| Formula | Symmetry | Case | Theory | Remark | E_form [eV] |
|---|---|---|---|---|---|
| Sc3AgAl3Ge2 | P31m | neutral Al-on-Sc antisite, 27-atom cell, from the pure elements | HSE06 | doubtful: it includes the strain energy of another functional's geometry | 2.30 |